Calculated properties

optB88-vdW run on W5TiAl2 (space group P-4m2) finished: volume = 15.6 Å³/atom